Computed values

compound & symmetry & theory & remark & highest phonon wavenumber at q = 0 (without LO–TO splitting) [cm-1] \\
\hline
Y3Zr & Pm-3m, #221 & MACE-MPA-0 (machine-learned potential) & without LO-TO splitting & 132 \\
Ga3In2As4Sb & Imm2, #44 & r2SCAN & without LO-TO splitting & 255 \\